- MoRe2B6 (space group P6_3/mmc, No. 194): r²SCAN net moment 0.00 μB per atom
- GeSiB7As7 (space group Pmm2, No. 25): HSE net moment 0.00 μB per atom
- ScTaC2 (space group R-3m, No. 166): r²SCAN net moment 0.00 μB per atom
- Bi2Nb10O7 (space group I4/mmm, No. 139): r²SCAN net moment 0.00 μB per atom
- LaNiP2 (space group Pnma): r²SCAN net moment 0.00 μB per atom
- CoRh5V6O24 (space group P1, No. 1): r2SCAN+U net moment 0.06 μB per atom
- AgMgGaSe3 (space group Cm): HSEsol net moment 0.00 μB per atom
- Al4V2O11 (space group P-1, No. 2): r2SCAN+D4 net moment 0.00 μB per atom
- Cu3CdFeGaTa2O12 (space group P-1, No. 2): r2SCAN+U (remark: the magnetic order is undecided) net moment 0.10 μB per atom
- Be2SeS (space group I-42d, No. 122): r²SCAN net moment 0.00 μB per atom
- CoSc2RhTe2 (space group P-4m2): r²SCAN net moment 0.00 μB per atom
- ZrNb2C3 (space group I4/mmm, No. 139): r²SCAN net moment 0.00 μB per atom
- HfTi2O6 (space group P2_1/c, No. 14): HSE net moment 0.00 μB per atom
- Ru2SeS3 (space group R-3, No. 148): r²SCAN net moment 0.00 μB per atom
- LiZrCoSi (space group F-43m, No. 216): r²SCAN net moment 0.00 μB per atom
- KCuRh2O4 (space group P-3m1, No. 164): r2SCAN+U net moment 0.00 μB per atom